Computed values

Formula, Case, Theory, Result
hydroxylated anatase TiO2(001) surface with a terminal OH density of 4.7 nm⁻², "reaction O-H* + AlCl3 → O-AlCl2* + HCl (first ligand exchange), lateral cell area of 1.28 nm²", r²SCAN+rVV10, bond distance of the new Al-O bond in the product state 1.73 angstrom
hydroxylated α-phase Al2O3(0001) at 15.3 bridging OH per nm², "reaction O-AlMe(OiPr)* + N2O → O-Al(OMe)(OiPr)* + N2 (oxidant's insertion; following O-H* + AlMe2(OiPr) → O-AlMe(OiPr)* + CH4; the grafted Al is bonded to one O and one OH of the surface), lateral cell size 1.37 nm²", r²SCAN+rVV10, final-state Al–O bond length (new bond) 1.72 angstrom; final-state C–O bond length (new bond) 1.39 angstrom